Relaxed structures from a DFT study of Al on Ga's site at the Ga core of the 90° Shockley partial in GaAs (F-43m)

They can include metastable forms and reference structures, such as a clean host or a free molecule. Learned potentials proposed many of the starting structures, and made any amorphous part.

The defect in the dipole's cell (AlAs288Ga287), relaxed in r2SCAN:
576
Lattice="19.6274 -19.6999 0.0151 21.968 19.6999 -0.0305 0 0 16.0337" pbc="T T T"
As 20.429 -16.821 0.014
Ga 22.722 -15.993 0.014
As 15.679 -13.525 0.014
As 22.622 -13.535 0.011
Ga 18.001 -12.704 0.015
Ga 24.905 -12.677 0.004
As 10.979 -10.245 0.025
As 17.968 -10.244 0.012
As 24.877 -10.233 0.003
Ga 20.289 -9.429 0.01
As 20.323 -6.971 0.01
As 27.199 -6.987 0.003
Ga 29.502 -6.198 0.022
Ga 8.593 -6.11 0.021
Ga 15.703 -6.133 0.005
Ga 22.641 -6.148 0.006
As 36.225 -3.791 -0.008
As 8.502 -3.654 0.02
As 15.83 -3.677 0
As 22.763 -3.688 0.005
As 29.559 -3.74 0.016
Ga 3.807 -2.861 0.018
Ga 18.19 -2.863 0.004
Ga 25.082 -2.859 -0.003
As 18.533 -0.419 0.004
Ga 1.103 0.42 0.025
As 35.443 2.833 0.007
As 21.141 2.875 -0.001
As 14.359 3.004 -0.007
Ga 23.47 3.713 -0.003
Ga 37.756 3.717 -0.008
Ga 16.64 3.754 0.003
As 30.6 6.112 0.034
As 16.709 6.189 0.009
As 23.58 6.168 0.001
Ga 19.002 6.995 0.002
Ga 25.909 6.982 0.006
Ga 32.937 6.966 0.004
As 12.131 9.413 -0.01
As 19.021 9.441 0.006
As 25.945 9.443 0.002
Ga 14.426 10.207 0.029
Ga 21.317 10.269 -0.002
Ga 28.27 10.267 0.014
As 21.277 12.724 -0.006
As 28.244 12.731 -0.002
Ga 16.684 13.467 -0.006
Ga 23.58 13.548 -0.008
As 23.47 16.003 -0.018
Ga 18.846 16.803 -0.016
As 3.444 -0.411 0.081
Ga 7.908 0.4 0.062
Ga 30.584 3.627 0.089
As 14.401 12.647 0.072
Ga 31.869 -3.012 0.219
Ga 13.887 0.622 0.274
As 32.426 -0.622 0.728
Ga 11.643 0.615 1.311
As 34.721 -0.612 1.745
Ga 12.178 -6.042 1.947
As 12.237 -3.561 1.861
Ga 24.325 0.431 1.936
As 10.968 2.936 1.897
Ga 8.702 7.013 1.948
As 16.98 -16.81 2.015
Ga 19.286 -15.98 2.019
As 19.169 -13.528 2.016
As 26.044 -13.503 1.992
Ga 14.471 -12.737 2.02
Ga 21.475 -12.711 2.013
As 14.466 -10.255 2.013
As 21.439 -10.256 2.011
As 28.304 -10.256 1.992
Ga 30.613 -9.507 2.005
Ga 9.815 -9.382 2.034
Ga 16.801 -9.426 2.018
Ga 23.74 -9.43 2.01
As 30.603 -7.078 2.011
As 16.84 -6.959 2.023
As 23.768 -6.977 2.009
As 9.827 -6.891 2.02
Ga 26.072 -6.171 2.005
Ga 19.177 -6.147 2.016
As 5.021 -3.665 2.03
As 19.305 -3.687 2.02
As 26.165 -3.713 2.002
Ga 35.103 -3.031 2.012
Ga 21.642 -2.853 2.005
Ga 28.468 -2.928 2.017
Ga 14.681 -2.805 1.982
As 28.789 -0.47 1.952
As 21.971 -0.405 1.988
Ga 17.501 0.415 2.035
Ga 39.269 0.437 1.975
As 4.237 2.876 2.003
As 17.716 2.873 2.007
As 24.636 2.878 1.991
Ga 34.154 3.581 2.012
Ga 20.018 3.703 2.007
Ga 27.007 3.676 2.001
Ga 6.492 3.756 1.964
Ga 13.211 3.823 1.971
As 27.087 6.145 2.004
As 34.1 6.082 1.999
As 13.268 6.242 2.005
As 20.126 6.158 2.006
Ga 15.572 6.987 2.013
Ga 22.433 6.992 2.006
Ga 29.434 6.951 2.045
As 15.579 9.423 2.029
As 22.469 9.45 2.005
As 29.461 9.438 2.018
Ga 17.868 10.244 2.011
Ga 24.784 10.277 2.005
As 17.828 12.691 2.011
As 24.758 12.737 1.999
Ga 20.113 13.528 2
Ga 27.076 13.575 2.005
As 20.001 15.981 1.988
Ga 22.281 16.821 1.984
As 21.954 19.277 1.989
Ga 32.887 -6.3 2.119
Ga 7.341 -2.787 2.065
As 15.211 -0.395 2.063
Ga 4.646 0.427 2.069
As 31.706 2.778 2.142
As 32.852 -3.868 2.243
As 7.03 -0.334 2.207
Ga 31.032 0.403 2.458
As 11.765 -0.364 3.638
Al 11.174 -2.741 3.917
As 38.071 -0.425 3.918
Ga 27.644 0.411 3.906
Ga 35.689 0.421 3.884
Ga 9.858 3.805 3.927
As 9.844 6.236 3.945
As 20.438 -16.819 4.022
Ga 22.731 -15.991 4.025
As 15.675 -13.536 4.019
As 22.617 -13.54 4.018
Ga 17.999 -12.712 4.018
Ga 24.909 -12.719 4.011
As 10.98 -10.254 4.03
As 17.97 -10.254 4.017
As 24.864 -10.273 4.011
Ga 27.159 -9.476 4.001
Ga 13.304 -9.38 4.009
Ga 20.29 -9.436 4.015
As 20.327 -6.979 4.014
As 27.156 -7.042 4.009
As 13.323 -6.892 3.987
Ga 29.465 -6.331 4.015
Ga 15.68 -6.102 4.025
Ga 22.639 -6.15 4.011
Ga 8.67 -5.998 4.031
As 29.458 -3.915 4.005
As 36.233 -3.764 4.036
As 22.759 -3.694 4.006
As 15.777 -3.637 4.034
As 8.694 -3.488 4.035
Ga 3.781 -2.873 4.023
Ga 25.073 -2.871 4.002
Ga 18.16 -2.844 4.021
As 3.44 -0.418 4.021
As 25.345 -0.417 3.977
Ga 1.123 0.426 3.998
Ga 20.871 0.425 4.026
As 28.147 2.835 4.028
As 14.285 2.876 3.959
As 21.154 2.876 4.007
As 35.414 2.864 4
As 7.574 3.001 3.994
Ga 16.579 3.687 4.005
Ga 23.485 3.708 3.999
Ga 37.753 3.706 3.982
As 16.679 6.142 4.015
As 23.594 6.17 4.004
Ga 12.135 7.019 4.006
Ga 18.978 6.965 4.009
Ga 25.924 6.994 4.006
Ga 32.939 6.953 4.012
As 12.126 9.447 4.013
As 19.008 9.417 4.011
As 25.967 9.464 4.005
Ga 14.436 10.197 4.042
Ga 21.305 10.255 4.009
Ga 28.299 10.307 4.014
As 21.268 12.71 4.004
As 28.304 12.791 4.003
Ga 16.685 13.485 4.023
Ga 23.569 13.537 4
As 23.452 15.991 3.991
Ga 18.847 16.823 3.984
As 18.523 -0.401 4.079
Ga 14.058 0.404 4.05
Ga 30.568 3.619 4.136
As 30.595 6.105 4.077
As 14.419 12.626 4.083
Ga 31.666 -3.04 4.247
Ga 8.071 0.612 4.294
As 31.152 -0.634 4.774
Ga 10.314 0.601 5.329
As 28.847 -0.618 5.766
As 34.773 -0.475 5.931
Ga 39.246 0.425 5.932
As 10.94 2.926 5.908
As 16.957 -16.819 6.02
Ga 19.271 -15.992 6.024
As 19.159 -13.536 6.026
As 26.042 -13.501 6.029
Ga 14.508 -12.695 6.023
Ga 21.468 -12.719 6.024
As 21.43 -10.263 6.022
As 28.306 -10.257 6.006
As 14.484 -10.228 6.01
Ga 30.607 -9.481 6.034
Ga 9.816 -9.386 6.034
Ga 16.816 -9.417 6.019
Ga 23.732 -9.441 6.014
As 30.601 -7.051 6.042
As 16.854 -6.958 6.014
As 23.754 -6.991 6.017
As 9.826 -6.895 6.033
Ga 26.058 -6.2 6.015
Ga 19.187 -6.147 6.017
Ga 12.175 -6.045 6.012
As 26.125 -3.753 6.015
As 4.996 -3.695 6.019
As 19.316 -3.692 6.012
As 12.226 -3.558 6.004
Ga 28.423 -3.023 5.99
Ga 21.651 -2.859 6.013
Ga 35.075 -2.939 6.022
Ga 7.301 -2.807 6.02
As 21.987 -0.413 6.021
Ga 24.305 0.443 6.002
As 4.232 2.881 6.017
As 17.695 2.868 6.015
As 24.619 2.888 6.012
Ga 13.231 3.716 5.974
Ga 20.011 3.691 6.008
Ga 26.974 3.705 6.005
Ga 34.233 3.698 6.042
Ga 6.498 3.759 6.022
As 13.255 6.165 5.994
As 20.121 6.15 6.013
As 27.076 6.166 6.018
As 34.153 6.16 6.015
Ga 8.707 7.004 5.967
Ga 15.552 6.961 6.021
Ga 22.431 6.98 6.008
As 15.572 9.403 6.042
As 22.466 9.439 6.01
As 29.455 9.457 6.026
Ga 17.865 10.224 6.015
Ga 24.781 10.262 6.009
As 17.836 12.67 6.014
As 24.748 12.721 6.003
Ga 20.113 13.533 6.006
Ga 27.064 13.551 6.002
As 20.002 15.991 5.993
Ga 22.284 16.83 5.994
As 21.971 19.29 5.969
Ga 32.896 -6.288 6.096
Ga 14.638 -2.775 6.06
As 6.748 -0.398 6.098
Ga 4.467 0.418 6.058
Ga 17.323 0.423 6.075
Ga 29.419 6.98 6.053
As 32.864 -3.853 6.176
As 14.93 -0.325 6.202
As 31.906 2.831 6.156
Ga 32.547 0.449 6.464
As 10.196 -0.385 7.64
Ga 10.817 -2.772 7.918
As 25.506 -0.416 7.942
Ga 27.897 0.423 7.902
Ga 35.927 0.397 7.887
Ga 9.871 3.772 7.929
As 20.429 -16.821 8.031
Ga 22.721 -15.993 8.031
As 15.679 -13.525 8.031
As 22.622 -13.535 8.028
Ga 18.001 -12.704 8.032
Ga 24.904 -12.677 8.02
As 10.979 -10.244 8.042
As 17.968 -10.244 8.029
As 24.877 -10.233 8.02
Ga 13.313 -9.408 8.018
Ga 20.289 -9.429 8.027
Ga 27.181 -9.435 8.009
As 20.323 -6.97 8.027
As 27.199 -6.987 8.02
As 13.354 -6.936 7.994
Ga 29.502 -6.198 8.039
Ga 8.593 -6.109 8.038
Ga 15.703 -6.133 8.021
Ga 22.641 -6.148 8.023
As 36.224 -3.791 8.009
As 8.502 -3.653 8.038
As 15.831 -3.677 8.015
As 22.763 -3.688 8.021
As 29.559 -3.74 8.033
Ga 3.807 -2.861 8.035
Ga 18.19 -2.863 8.021
Ga 25.082 -2.859 8.014
As 18.534 -0.419 8.021
As 38.222 -0.432 7.969
Ga 1.102 0.42 8.042
Ga 20.853 0.426 8.004
As 35.443 2.833 8.024
As 7.628 2.881 8.002
As 21.141 2.875 8.017
As 28.184 2.863 7.987
As 14.359 3.003 8.01
Ga 23.47 3.713 8.014
Ga 37.755 3.717 8.009
Ga 16.641 3.753 8.019
As 9.839 6.206 7.965
As 16.708 6.188 8.026
As 23.58 6.168 8.018
Ga 12.136 6.981 7.996
Ga 19.001 6.994 8.018
Ga 25.909 6.982 8.023
Ga 32.937 6.967 8.02
As 12.131 9.412 8.007
As 19.021 9.441 8.023
As 25.945 9.443 8.019
Ga 14.426 10.207 8.046
Ga 21.317 10.269 8.015
Ga 28.27 10.267 8.031
As 21.277 12.724 8.011
As 28.244 12.731 8.015
Ga 16.684 13.467 8.011
Ga 23.58 13.548 8.009
As 23.469 16.003 7.999
Ga 18.845 16.803 8.001
As 3.444 -0.411 8.098
Ga 7.906 0.4 8.079
Ga 30.584 3.627 8.106
As 30.6 6.112 8.051
As 14.401 12.646 8.089
Ga 31.869 -3.012 8.236
Ga 13.884 0.622 8.292
As 32.425 -0.621 8.744
Ga 11.638 0.61 9.324
As 34.721 -0.611 9.763
As 12.24 -3.562 9.874
As 10.97 2.934 9.915
As 16.98 -16.81 10.032
Ga 19.286 -15.98 10.036
As 19.169 -13.528 10.033
As 26.044 -13.504 10.008
Ga 14.471 -12.737 10.037
Ga 21.475 -12.711 10.03
As 14.465 -10.255 10.03
As 21.439 -10.256 10.028
As 28.304 -10.256 10.009
Ga 30.613 -9.507 10.022
Ga 16.801 -9.426 10.035
Ga 23.74 -9.43 10.027
As 30.603 -7.079 10.028
As 16.839 -6.958 10.04
As 23.768 -6.977 10.026
As 9.827 -6.89 10.037
Ga 26.072 -6.171 10.022
Ga 19.177 -6.147 10.033
Ga 12.177 -6.043 9.964
As 5.022 -3.665 10.047
As 19.305 -3.687 10.037
As 26.165 -3.713 10.019
Ga 35.102 -3.031 10.029
Ga 21.642 -2.853 10.022
Ga 28.468 -2.928 10.034
Ga 14.685 -2.804 9.999
As 28.789 -0.47 9.969
As 21.971 -0.405 10.005
Ga 24.325 0.431 9.953
Ga 39.269 0.437 9.992
As 4.236 2.875 10.02
As 17.716 2.873 10.024
As 24.635 2.878 10.008
Ga 34.154 3.581 10.029
Ga 20.018 3.703 10.024
Ga 27.007 3.676 10.018
Ga 6.491 3.755 9.98
Ga 13.212 3.822 9.987
As 27.086 6.145 10.021
As 34.1 6.082 10.016
As 13.268 6.241 10.022
As 20.126 6.158 10.023
Ga 8.702 7.012 9.965
Ga 15.572 6.986 10.031
Ga 22.433 6.992 10.023
As 15.578 9.422 10.046
As 22.469 9.45 10.022
As 29.461 9.438 10.035
Ga 17.867 10.243 10.028
Ga 24.784 10.277 10.022
As 17.828 12.691 10.027
As 24.758 12.737 10.016
Ga 20.113 13.528 10.017
Ga 27.076 13.575 10.022
As 20.001 15.981 10.004
Ga 22.281 16.821 10.001
As 21.954 19.278 10.006
Ga 9.816 -9.381 10.051
Ga 32.887 -6.3 10.136
Ga 7.343 -2.787 10.085
As 15.211 -0.394 10.079
Ga 4.645 0.427 10.085
Ga 17.5 0.415 10.052
Ga 29.434 6.951 10.062
As 7.029 -0.334 10.224
As 31.706 2.778 10.158
As 32.851 -3.868 10.26
Ga 31.032 0.403 10.475
As 11.754 -0.357 11.655
Ga 11.19 -2.745 11.934
As 38.072 -0.425 11.935
Ga 27.644 0.411 11.924
Ga 35.689 0.421 11.901
Ga 9.857 3.803 11.943
As 20.438 -16.819 12.038
Ga 22.73 -15.991 12.042
As 15.675 -13.536 12.036
As 22.617 -13.54 12.035
Ga 17.999 -12.713 12.035
Ga 24.909 -12.72 12.028
As 10.98 -10.254 12.047
As 17.97 -10.254 12.034
As 24.864 -10.273 12.028
Ga 27.159 -9.476 12.018
Ga 13.304 -9.38 12.026
Ga 20.29 -9.436 12.032
As 20.327 -6.979 12.031
As 27.156 -7.042 12.026
As 13.323 -6.892 12.004
Ga 29.465 -6.331 12.032
Ga 15.68 -6.103 12.042
Ga 22.639 -6.15 12.028
Ga 8.672 -5.995 12.048
As 29.458 -3.915 12.022
As 22.759 -3.694 12.023
Ga 3.781 -2.873 12.039
Ga 25.073 -2.871 12.019
Ga 18.16 -2.844 12.038
As 3.44 -0.418 12.038
As 25.345 -0.417 11.994
Ga 1.124 0.426 12.015
Ga 20.871 0.425 12.043
As 28.147 2.834 12.045
As 14.284 2.873 11.976
As 21.154 2.876 12.024
As 35.414 2.864 12.017
As 7.573 3.001 12.01
Ga 16.578 3.686 12.022
Ga 23.484 3.708 12.016
Ga 37.753 3.706 11.999
As 16.679 6.141 12.032
As 9.844 6.235 11.962
As 23.594 6.17 12.021
Ga 12.134 7.019 12.023
Ga 18.978 6.964 12.026
Ga 25.924 6.994 12.022
Ga 32.939 6.953 12.029
As 12.126 9.446 12.03
As 19.008 9.417 12.027
As 25.968 9.464 12.021
Ga 21.305 10.255 12.026
Ga 28.299 10.308 12.031
As 21.268 12.71 12.021
As 28.304 12.792 12.02
Ga 16.685 13.485 12.039
Ga 23.569 13.537 12.017
As 23.452 15.991 12.007
Ga 18.847 16.823 12.001
As 36.233 -3.764 12.052
As 15.777 -3.637 12.051
As 8.698 -3.488 12.052
As 18.523 -0.401 12.096
Ga 14.053 0.399 12.066
As 30.595 6.104 12.094
Ga 14.436 10.196 12.058
As 14.419 12.626 12.099
Ga 30.568 3.618 12.153
Ga 31.667 -3.04 12.263
Ga 8.069 0.612 12.31
As 31.152 -0.635 12.791
Ga 10.308 0.602 13.35
As 28.848 -0.618 13.783
As 34.774 -0.475 13.948
Ga 39.247 0.425 13.949
As 10.939 2.926 13.926
As 16.958 -16.819 14.037
Ga 19.271 -15.992 14.041
As 19.159 -13.536 14.043
As 26.042 -13.501 14.046
Ga 14.508 -12.695 14.04
Ga 21.468 -12.719 14.041
As 21.43 -10.263 14.039
As 28.306 -10.257 14.022
As 14.484 -10.227 14.027
Ga 16.816 -9.417 14.036
Ga 23.732 -9.441 14.031
As 16.853 -6.958 14.031
As 23.754 -6.991 14.034
As 9.826 -6.895 14.05
Ga 26.058 -6.2 14.031
Ga 19.187 -6.147 14.034
Ga 12.174 -6.046 14.029
As 26.125 -3.753 14.032
As 4.997 -3.695 14.035
As 19.316 -3.692 14.029
As 12.227 -3.559 14.025
Ga 28.423 -3.023 14.007
Ga 21.651 -2.86 14.03
Ga 35.076 -2.94 14.039
Ga 7.304 -2.807 14.034
As 21.987 -0.413 14.038
Ga 24.304 0.443 14.018
As 4.232 2.881 14.034
As 17.694 2.869 14.032
As 24.619 2.888 14.029
Ga 13.23 3.715 13.99
Ga 20.011 3.691 14.025
Ga 26.974 3.705 14.022
Ga 6.497 3.758 14.039
As 13.255 6.165 14.011
As 20.121 6.151 14.029
As 27.076 6.166 14.034
As 34.153 6.16 14.032
Ga 8.707 7.004 13.983
Ga 15.552 6.96 14.038
Ga 22.431 6.98 14.025
As 22.466 9.439 14.027
As 29.455 9.456 14.043
Ga 17.865 10.223 14.032
Ga 24.781 10.262 14.025
As 17.836 12.67 14.031
As 24.748 12.721 14.02
Ga 20.113 13.533 14.023
Ga 27.064 13.552 14.018
As 20.002 15.991 14.01
Ga 22.284 16.83 14.01
As 21.972 19.29 13.986
Ga 30.607 -9.481 14.05
Ga 9.816 -9.386 14.051
As 30.601 -7.051 14.059
Ga 32.896 -6.288 14.113
Ga 14.639 -2.776 14.078
As 6.748 -0.397 14.116
Ga 4.468 0.418 14.076
Ga 17.323 0.424 14.092
Ga 34.233 3.697 14.059
Ga 29.419 6.98 14.07
As 15.571 9.403 14.059
As 32.864 -3.854 14.193
As 14.929 -0.326 14.218
As 31.907 2.83 14.173
Ga 32.548 0.448 14.481
As 10.199 -0.384 15.661
Ga 10.816 -2.772 15.934
Ga 27.897 0.423 15.919
Ga 35.928 0.397 15.903
Ga 9.871 3.774 15.945
Ga 13.313 -9.408 16.036
Ga 27.181 -9.435 16.026
As 13.353 -6.936 16.012
As 25.505 -0.416 15.959
As 38.223 -0.432 15.986
Ga 20.853 0.426 16.021
As 7.628 2.882 16.02
As 28.184 2.863 16.004
As 9.839 6.208 15.982
Ga 12.137 6.982 16.012
